Calculated properties

- monoclinic Cd2Pb3O8 (space group C2/m): PBE0 computed smallest valence-to-conduction band gap at the same k-point 2.096 eV
- AgSbSe2 (space group R-3m): r2SCAN (remark: doubtful: the gap is so narrow that the bands may be crossed or inverted) computed smallest valence-to-conduction band gap at the same k-point 0.761 eV
- monoclinic sulfur (space group C2/m), external pressure of 2 GPa: GAM computed smallest valence-to-conduction band gap at the same k-point 1.066 eV
- triclinic As4SO7 (space group P-1), external pressure of 6 GPa: PBEsol+D3(BJ) computed smallest valence-to-conduction band gap at the same k-point 2.425 eV
- cubic ordered Cd0.25Hg0.75S (space group P-43m), (110) in-plane biaxial strain of +3%, no out-of-plane cell relaxation: HSE06 computed smallest valence-to-conduction band gap at the same k-point 0.627 eV
- CaMgGe (space group P-62m), +1.6% uniaxial strain along [0001]: PBE0 (remark: doubtful: the run may have ended in a false, metastable or unconverged electronic or spin state) computed smallest valence-to-conduction band gap at the same k-point 0.295 eV, median optical transition energy E_med 2.593 eV
- monoclinic ordered CuInS1.5Te0.5 (space group C2), external pressure of 4 GPa: TASK computed smallest valence-to-conduction band gap at the same k-point 1.060 eV
- alpha-Y2Si2O7 (space group P-1), -0.5% uniaxial strain along [001]: HSE06 computed smallest valence-to-conduction band gap at the same k-point 6.685 eV
- orthorhombic SrPb2Se3 (space group Immm): r2SCAN computed smallest valence-to-conduction band gap at the same k-point 1.755 eV
- In2B2PAs3 (space group Cm): r2SCAN (remark: doubtful: the gap is so narrow that the bands may be crossed or inverted) computed smallest valence-to-conduction band gap at the same k-point 0.047 eV
- trigonal RbHgTlCl6 (space group P312): HSE12s computed smallest valence-to-conduction band gap at the same k-point 3.522 eV
- trigonal Hf2Sn3S4Se6 (space group P3m1): LDA computed smallest valence-to-conduction band gap at the same k-point 0.927 eV
- ZrTiSe2H2Br2 (space group R3m), -2.25% biaxial strain in the (0001) plane, other dimensions held: rev-vdW-DF2 computed smallest valence-to-conduction band gap at the same k-point 1.394 eV
- cubic Rb3PoF (space group Pm-3m): r2SCAN computed smallest valence-to-conduction band gap at the same k-point 2.229 eV
- trigonal BaPb2Te3 (space group P-3m1), +0.5% biaxial strain parallel to (0001): GW (G0W0 from HSE06) computed smallest valence-to-conduction band gap at the same k-point 1.960 eV, median optical transition energy E_med 3.589 eV
- orthorhombic Ba6HfSn3O14 (space group Amm2): HSE06 computed smallest valence-to-conduction band gap at the same k-point 4.370 eV